{"formula": "monoclinic LiTl₂YbCl₆", "sg": "P2₁/c", "xc": "r²SCAN+rVV10", "nearest-neighbour bond length d(Li–Cl) [angstrom]": 2.54, "nearest-neighbour bond length d(Yb–Cl) [angstrom]": 2.58, "nearest-neighbour bond length d(Tl–Cl) [angstrom]": 3.21}
{"formula": "monoclinic NaUBr₅", "sg": "C2/c", "xc": "r²SCAN+U", "nearest-neighbour bond length d(U–Br) [angstrom]": 2.73, "nearest-neighbour bond length d(Na–Br) [angstrom]": 2.92}
{"formula": "CsLiZrS3", "sg": "Cmcm", "xc": "r2SCAN meta-GGA", "nearest-neighbour bond length d(Li–S) [angstrom]": 2.33, "nearest-neighbour bond length d(Zr–S) [angstrom]": 2.60, "nearest-neighbour bond length d(Cs–S) [angstrom]": 3.51}
{"formula": "rhombohedral Tl₈TeCl₆", "sg": "R3̄", "xc": "r²SCAN+rVV10", "nearest-neighbour bond length d(Tl–Cl) [angstrom]": 3.04, "nearest-neighbour bond length d(Tl–Te) [angstrom]": 3.25}
{"formula": "triclinic C₆H₂₀N₄Si", "sg": "P1̄", "xc": "r²SCAN+rVV10", "nearest-neighbour bond length d(N–H) [angstrom]": 1.02, "nearest-neighbour bond length d(H–C) [angstrom]": 1.09, "dNN(N–N) [angstrom]": 1.42, "nearest-neighbour bond length d(N–Si) [angstrom]": 1.72}
{"formula": "rhombohedral Cs₄Rb₃TlI₈", "sg": "R3̄m", "xc": "r²SCAN+rVV10", "nearest-neighbour bond length d(Tl–I) [angstrom]": 3.58, "nearest-neighbour bond length d(Rb–I) [angstrom]": 3.64, "nearest-neighbour bond length d(Cs–I) [angstrom]": 3.80}
{"formula": "Ba4SrSn3O12", "sg": "Im-3m", "xc": "r2SCAN meta-GGA", "nearest-neighbour bond length d(Sn–O) [angstrom]": 1.95, "nearest-neighbour bond length d(Sr–O) [angstrom]": 2.32, "nearest-neighbour bond length d(Ba–O) [angstrom]": 3.02}
{"formula": "C18H18O5", "sg": "C2", "xc": "r²SCAN+rVV10", "nearest-neighbour bond length d(C–H) [angstrom]": 1.08, "nearest-neighbour bond length d(C–O) [angstrom]": 1.22, "dNN(C–C) [angstrom]": 1.37}